Simulation summary

When ordered YAs0.25P0.75 (R-3m) is calculated with r2SCANh, the V/N is 23.3 A^3/atom.